Simulation summary

[r2SCAN] TiTaCrRh [P4mm]: Fermi-level density of states g(E_F) in the presence of SOC = 0.37 per eV per atom, atomization energy per atom with SOC = 5.60 eV/atom
[r2SCAN shifted to the HSE06 gap] BaSr2O3 [P-3m1]: long-wavelength refractive index = 1.87, high-frequency dielectric constant = 3.49, n at 589 nm = 1.91, birefringence in the long-wavelength limit = 0.002, birefringence Δn at 589 nm = 0.003, Abbe number (ν_d) = 32